First-principles data

Ca2SnO4 (space group Fddd) / DFT-HSE06 / computed smallest direct gap: 4.013 eV / median energy of the optical transitions: 10.09 eV; vs expt.: Ca2SnO4 (Pbam): band gap 5.05 eV
PbV3C (space group Cmcm) / PET-OMat-S (machine-learned potential) / volume: 14.5 Å³ per atom